First-principles data

formula  space group  method  result
Ba4N12Te  R-3  DFT (r2SCAN)  plasma frequency 1.20 eV; rms Fermi velocity 1.60 ×10⁵ m/s; resistivity times mean free path 61.1 ×10⁻¹⁶ Ω m²; lowest plasma frequency 1.07 eV; highest plasma frequency 1.42 eV; resistivity times mean free path along best axis 43.1 ×10⁻¹⁶ Ω m²
monoclinic Ag-Au-Bi compound Ag3Au2Bi2  C2/m  DFT (r2SCAN)  plasma frequency 4.69 eV; rms Fermi velocity 7.56 ×10⁵ m/s; resistivity times mean free path 18.2 ×10⁻¹⁶ Ω m²; lowest plasma frequency 4.28 eV; highest plasma frequency 4.89 eV; resistivity times mean free path along best axis 16.5 ×10⁻¹⁶ Ω m²
monoclinic AuSnSbTe3  P2_1/m  r²SCAN+rVV10  mean Bader basin volume (Au) 22.0 Å³; mean Bader basin volume (Sn) 25.6 Å³; mean Bader basin volume (Sb) 24.7 Å³; mean Bader basin volume (Te) 35.6 Å³
monoclinic KC6HO4Cl2·2H2O  P2_1/c  r²SCAN+rVV10  elastic constant (C46) 2.4 GPa
Sr3SbBr3  Pm-3m  r²SCAN+rVV10 shifted to the HSE06 gap  refractive index at long wavelengths 2.10; electronic permittivity 4.40; refractive index at 589 nm 2.37; onset of direct absorption at 1 per μm 2.24 eV; calculated onset above band gap 0.00 eV; onset of direct absorption at 10 per μm 2.67 eV
monoclinic K2NaTlO3 (potassium sodium thallium oxide)  P2_1/c  DFT (r2SCAN)  distance to the next valence band 0.00 eV
tetragonal ordered LaIn0.2Ga0.8  P4/mmm  DFT (r2SCAN)  field gradient Vzz (In) -2.11 ×10²¹ V/m²; field gradient's asymmetry (In) 0.00; quadrupole coupling size (In) 39.4 MHz; highest NQR line (In) 6.56 MHz
trigonal Sr2Bi2S5 (strontium bismuth sulfide)  P-3m1  r²SCAN+rVV10  elastic constant (C11) 93.9 GPa; elastic constant (C12) 26.7 GPa; elastic constant (C13) 23.9 GPa; elastic constant (C33) 46.9 GPa; elastic constant (C44) 23.8 GPa; elastic constant (C14) -11.0 GPa
orthorhombic MgIr2Si (magnesium iridium silicide)  Cmcm  DFT (r2SCAN)  formation energy -0.6 eV per atom
orthorhombic Ca-La-Ir compound Ca2LaIr  Cmcm  r²SCAN+rVV10  plasma frequency 1.80 eV; rms Fermi velocity 2.99 ×10⁵ m/s; resistivity times mean free path 48.6 ×10⁻¹⁶ Ω m²; lowest plasma frequency 1.63 eV; highest plasma frequency 1.89 eV; resistivity times mean free path along best axis 41.0 ×10⁻¹⁶ Ω m²
HfWAl6  P4/mmm  DFT (r2SCAN)  interband ε2 (0.5 eV) 13; interband ε2 (0.75 eV) 23; interband ε2 (1 eV) 19; interband ε2 (1.25 eV) 19; interband ε2 (1.5 eV) 23; interband ε2 (2 eV) 24
Ag3NpSe4  C2/m  DFT (r2SCAN)  states at the Fermi level per eV per atom of its element (Ag 4d) 0.17; states at the Fermi level per eV per atom of its element (Np 6d) 0.058; states at the Fermi level per eV per atom of its element (Np 5f) 0.30; states at the Fermi level per eV per atom of its element (Se 4p) 0.42